With rev-vdW-DF2//r2SCAN+rVV10, we obtain for the reaction O-H* + Ru(tmm)(CO)3 → O-Ru(CO)3(tmm·H)* (Ru(tmm)(CO)3 = tricarbonyl(trimethylenemethane)ruthenium) on monoclinic HfO₂(001) (aminated, bridging NH₂: 3.8 nm⁻², bridging OH: 3.8 nm⁻²) (1.06 nm² periodic slab model) (remark: not checked against measurements; the slab has a lower form) an energy of the adsorbed products relative to the separated reactants of -0.45 eV.